Simulation summary

Q: What does HSE06 at r2SCAN's lattice give for a hydrogen interstitial defect in wurtzite AlN (space group No. 186) (charge -1, C3v symmetry)?
A: The mean distance from H to 3 Al neighbours (for the defect's H) is 1.755 Å.